crystal, space group, system, functional, strain-induced change in total energy [meV/atom], ⟨σ∥⟩ (tension positive) [GPa]
SnGe7Si4, "P1, no. 1", -0.8% biaxial strain in the (001) plane, MACE-MPA-0 (machine-learned potential), 1.436, -1.249
Ga2InAlAs3Sb, "Amm2, no. 38", +3% biaxial strain in the (001) plane, PET-MAD-S 1.6 (machine-learned potential), 12.04, 2.452